First-principles data

Formula, Symmetry, System, Functional, Result
TiP2, Pnma, (011) surface, DFT-r2SCAN, electron work function 4.9 eV
K₃VS₄, Pnma, -, DFT-HSE06, calculated lowest direct bandgap 2.60 eV
ThU₃C₄, Cmmm, (010) surface, RPBE, RPBE-calculated nitrogen adsorption energy ΔE_N* -1.50 eV
ZnAlBO₄, Pnma, -, DFT-r2SCAN, formation enthalpy -2.6 eV per atom
Ba₃CuAg, C2/m, -, r2SCAN+rVV10, atomic volume 41 Å^3/atom
Ta₄CN₃, P6₃/mmc, (10-10) surface, DFT-r2SCAN, electron work function 4.5 eV
LiAgZn₄Al₂O₈, P2₁/c, -, DFT-r2SCAN, modulus of rigidity (G) 42 GPa; Young modulus 115 GPa
KTl₃Zn₂B₄O₁₀, P-1, -, DFT-r2SCAN, crystal elongation from the Wulff construction 1.96; flatness of the minimum-surface-energy crystal shape 4.46; fractional area of the dominant set of symmetry-equivalent faces on the Wulff polyhedron 75 %; surface energy weighted by Wulff facet area fractions 0.14 J/m^2; formation energy at a particle size of 5 nm -1.943 eV per atom